Simulation summary

crystal; symmetry; system; theory; remark; ionization energy [eV]
(1 0 1) VNbO5 surface; Pnma; O termination above 2 O and V, from the bulk band edges; r2SCAN meta-GGA; -; 9.39
BiInS3; Pnma; (102) surface, ending in S over Bi, from the bulk band edges; HSE06 hybrid DFT; -; 6.43
(01-12) delafossite CrCuO2 surface; -; O termination above CuCr, from the bulk band edges; HSE06 hybrid DFT; -; 5.65
MgMo3S4; P-1; (010) surface, ending in S over S and Mg, from the bulk band edges; r2SCAN meta-GGA; -; 4.87
CsErSiS4; P212121; (010) surface, ending in half a plane of S over S, from the bulk band edges; HSE06 hybrid DFT; 4f levels left out; 6.59
(1 1 0) InZn2AgS4 surface; I-42m; Zn2S2 termination above AgInS2, from the bulk band edges; r2SCAN meta-GGA; -; 6.23
Cs3CoBr5; I4/mcm; (110) surface, ending in half a plane of Cs2Br2 over Cs, from the bulk band edges; r²SCAN+U+rVV10; -; 6.09
(1 0 0) ZrCuAgTe3 surface; C2/m; Cu termination above Te, from the bulk band edges; r²SCAN+rVV10; -; 4.80
(01-12) NiMgO3 surface; R-3; O termination above O and Mg, from the bulk band edges; HSE06 hybrid DFT; -; 7.66
(0 1 2) AgCs2Cl3 surface; Pnma; Cs termination above AgCl2, Cs and Cl, from the bulk band edges; HSE06 hybrid DFT; -; 6.18
Ba2CaMgAl2F14; C2/c; (310) surface, ending in half a plane of F over 3 F, half a plane of F and 2 F, from the bulk band edges; r2SCAN meta-GGA; -; 9.33
Rb8Fe2O7; P21/c; (010) surface, ending in Rb over Rb, O, FeO2, Rb, Rb, O, Rb, Rb, FeO2, O, Rb, Rb, Rb, Rb, O, FeO2, Rb and Rb, from the bulk band edges; HSE06 hybrid DFT; -; 2.47
(1 0 0) Sm(IO3)3·2H2O surface; P-1; a half layer of O termination above a half layer of O and O, from the bulk band edges; r²SCAN+rVV10; 4f levels left out; 8.06
CdZn3Se4; Amm2; (001) surface, ending in half a plane of Zn over 2 Se, from the bulk band edges; HSE06 hybrid DFT; -; 5.80
(1 0 1) La2LiHO3 surface; Immm; a half layer of LiO termination above O, from the bulk band edges; r2SCAN meta-GGA; -; 4.63
(0001) CrAlF6 surface; R-3; a half layer of Cr termination above 3 F, from the bulk band edges; r²SCAN+U; -; 9.39